{"formula": "carbon-containing 22° asymmetric GB with boundary planes (10 -9 -1 7) and (5 -11 6 7) in hcp ruthenium", "case": "lowest arrangement found, 6.75 solute atoms per nm²", "xc": "PBEsol", "remark": "not checked against measurements", "mean segregation energy per solute atom from the most favorable site in bulk Ru, negative if bound [eV]": -1.37}